Calculations on an In atom (bonded to 2 O at 2.15 to 2.18 Å and 1 Al at 2.68 Å; 1.3 Å from the defect's centre; 1.1 Å into the amorphous Al2O3 from the interface) at an O vacancy (charge 0; 2.0 Å into the amorphous Al2O3 from the interface) in a stack of a-Al2O3/a-InGaZnO4 stack with PBEsol ΔSCF on HSE06 geometries (remark: atoms' shifts narrowly missed their lab check; one small model of the interface; includes a wider rearrangement of the stack) yield a final-state contribution to the In 3d core-level shift relative to the same atom without the defect of -0.24 eV.